Calculated properties

r2SCAN run on Mo12IrNiAl2 (Pmm2), neutral N interstitial, 32-atom cell finished: electronic density of states near the Fermi level (within about 0.4 eV) = 0.698 states/eV per atom
MVS run on tetragonal yttrium tetraboride (P4/mbm, tetragonal), La_Y center, substitution level 1/8 finished: electronic density of states near the Fermi level (within about 0.4 eV) = 0.112 states/eV per atom
r2SCAN run on orthorhombic La2Pt4Al3Si (C222, orthorhombic), Cu_Pt center (site 3 of 3), substitution level 1/12 finished: electronic density of states near the Fermi level (within about 0.4 eV) = 0.520 states/eV per atom
rev-vdW-DF2 run on orthorhombic AuSbTe2 (Cmmm, orthorhombic), Sb_Te (q = 0) center, 32-atom supercell finished: electronic density of states near the Fermi level (within about 0.4 eV) = 0.503 states/eV per atom